First-principles data

formula; space group; case; method; remark; result
hexagonal Ti2AlC; P6_3/mmc; O interstitial migration, at the highest saddle for diffusion in three dimensions, O next to 1 Al and 3 Ti, host C displaced off the lattice sites; r²SCAN; -; "vibrational energy ħω of O in the fixed host (lowest of three modes) 43 meV; vibrational energy ħω of O in the fixed host (middle of three modes) 67 meV; vibrational energy ħω of O in the fixed host (highest of three modes) 81 meV"
a free-standing (010) film of 6 cation layers cut from monoclinic (P21/c) Hf0.5Zr0.5O2; -; Hf and Zr in alternate planes, with 2 NH3 taken up on each face per 27 Å² cell; r2SCAN on r2SCAN+rVV10 geometries; not checked against measurements; "surface energy (mean of both faces, relative to the crystal and free NH3 at 0 K) 0.7 J/m2; energy relative to the bulk monoclinic (P21/c) phase and free NH3 at 0 K 193.2 meV per cation; energy change from the bare film (per NH3 taken up, negative if favorable) -0.635 eV"
alpha-Al2O3; -; Cl_{O}–V_{Al}, charge -1, spin 1/2, about C1 symmetry, nucleus: Cl with 3 Al at 2.18 to 2.37 Å, part of the defect, 2.63 Å from the atom with the most spin; HSE; -; "quadrupole coupling eQVzz/h of ³⁵Cl 14.9 MHz; field-gradient asymmetry η 0.36; net spin on the atom (in its Voronoi cell) 0.060 electrons; net s spin on the atom (in its PAW sphere) 0.005 electrons; net p spin on the atom (in its PAW sphere) 0.050 electrons; net d spin on the atom (in its PAW sphere) 0.001 electrons"
Lu3Pd4; R-3; r2SCAN structure; GGA-PBEsol; -; mean Fermi velocity 4.89 ×10⁵ m/s